{"compound": "Li₂CaPbCl₆", "space_group": "R3", "system": "+3% uniaxial strain along [0001]", "method": "hybrid DFT (HSE06)", "calculated energy gap [eV]": 5.40}
{"compound": "Fe₂Co₅Ni", "space_group": "I4/mmm", "system": "-3% uniaxial strain along [001]", "method": "BEEF-vdW", "calculated energy gap [eV]": 0.00}
{"compound": "TiMo₂Si₃Ge₃", "space_group": "C2", "system": "+1.2% uniaxial strain along [010]", "method": "hybrid DFT (HSE06)", "calculated energy gap [eV]": 0.00}
{"compound": "PtGe₂SeTe₂", "space_group": "Imm2", "method": "DFT (r2SCAN)", "calculated energy gap [eV]": 0.00}
{"compound": "CuWS₄", "space_group": "P2/c", "system": "at 2 GPa", "method": "OFR2", "calculated energy gap [eV]": 0.00}
{"compound": "Ta3N5", "space_group": "Cmcm", "system": "+3% uniaxial strain along [001], other dimensions held", "method": "hybrid DFT (HSE06)", "calculated energy gap [eV]": 2.13}
{"compound": "La4RhAg2In", "space_group": "R-3m", "method": "OFR2", "calculated energy gap [eV]": 0.00}
{"compound": "BaCaAg₂As₂", "space_group": "P3̄m1", "system": "+1.5% uniaxial strain along [11-20]", "method": "r²SCAN0", "calculated energy gap [eV]": 1.35}